DFT results

[HSE06] NbSnPt2S8 in C2/m: theoretical energy band gap = 0.00 eV
[PBEsol+DMFT] CoMn2S2O4 in Cm, No. 8, [010] axis strained by +1.6%, remaining dimensions unchanged: theoretical energy band gap = 0.00 eV
[PBEsol+DMFT] CoRh2Se2S2 in Imma: theoretical energy band gap = 0.00 eV
[BEEF-vdW] Sc2SbO2 in I4/mmm, No. 139: theoretical energy band gap = 0.00 eV
[LMBJ] MnCl2 in P4/nbm, No. 125: theoretical energy band gap = 3.58 eV
[evGW0@r2SCAN] SiGe in P-6m2, -0.75% biaxial strain in the (10-10) plane: theoretical energy band gap = 0.92 eV; vs measured: Si0.5Ge0.5 (alloy, amorphous): optical gap 1.43 eV (film, hydrogenated a-Si,Ge:H, about 50 at.% Ge, magnetron sputtered, Tauc plot)
[sX-LDA] VTaCu6Te8 in P-4m2, No. 115: theoretical energy band gap = 1.24 eV
[M08-SO] C28H26Si2 in P-1: theoretical energy band gap = 3.75 eV
[r²SCAN] CdSnSe2 in P4/mmm, No. 123: theoretical energy band gap = 0.00 eV
[evGW0@r2SCAN] BiSbSe2Te in P3m1, No. 156: theoretical energy band gap = 0.90 eV; vs measured: BiSbSe2Te (phase not stated): band gap 0.3 eV (single crystal, approximate, bulk gap of topological insulator)
[HSE06] Co2SbO6 in P-31m, No. 162: theoretical energy band gap = 0.00 eV
[evGW0@r2SCAN] AuZnI3 in C2/m, on the lattice of InZnI3 (remark: doubtful: a control may not isolate what it is meant to, or may not be quite as described): theoretical energy band gap = 4.05 eV
[GGA-PBEsol] Cr2TiHf3Si4 in Amm2, No. 38, -1% strain applied along the [100] axis: theoretical energy band gap = 0.00 eV
[QSGW] SnSc2CdO6 in R3, No. 146: theoretical energy band gap = 5.37 eV
[LDA] CTe2 in Cmce, No. 64, at p = 2 GPa: theoretical energy band gap = 0.00 eV
[HSE06+D3] Sn2ZrS4Se2 in C2/m, No. 12: theoretical energy band gap = 1.16 eV
[vdW-DF3-opt1] PtRuMoNb in F-43m, No. 216: theoretical energy band gap = 0.00 eV
[HSEsol] Hg3ZnS4 in Amm2, Ima2 order: theoretical energy band gap = 0.77 eV
[GGA-PBEsol] WNbB2 in P-1, No. 2 (remark: doubtful: it relaxed to a cell whose proportions differ from the given one's by over 8%): theoretical energy band gap = 0.00 eV
[HSE06] Zn4Pd4ScYSr2 in C2/m, No. 12: theoretical energy band gap = 0.00 eV
[HSEsol] ScGeBiTe4, sheet, strained +1% along both in-plane axes: theoretical energy band gap = 1.19 eV
[LDA] FeV2 in P-3m1, No. 164: theoretical energy band gap = 0.00 eV
[TASK] Rh in R-3m, No. 166, at p = 4.5 GPa: theoretical energy band gap = 0.00 eV; vs measured: Rh (Fm-3m) at ambient pressure: band gap 0 eV (a metal, no gap)
[r²SCAN] PdBaP2 in Cmcm, No. 63: theoretical energy band gap = 0.00 eV
[HSEsol] ScCl3, sheet: theoretical energy band gap = 5.41 eV
[HSE06+D3] C4H12Br4FeAs in F-43m, at 3 GPa: theoretical energy band gap = 2.84 eV
[HSE06] AlKTe2 in P4_2/m, No. 84, (001)-plane biaxial strain: +1.5%: theoretical energy band gap = 2.77 eV
[r2SCAN+D3(BJ)] C7H3ClN2O2 in P-1, No. 2, at p = 6 GPa: theoretical energy band gap = 2.45 eV
[HSEsol] Rb2SrCdSb2 in P-4m2, on the lattice of Rb2SrCdAs2: theoretical energy band gap = 1.43 eV
[GGA-PBEsol] Ca2SnMg2Se5 in I4mm (remark: doubtful: the gap is so narrow that the bands may be crossed or inverted): theoretical energy band gap = 0.11 eV
[HSE06] Ca2Ir3Pb in R-3m: theoretical energy band gap = 0.00 eV
[r²SCAN] SrMg2Au2Al2 in R-3m: theoretical energy band gap = 0.00 eV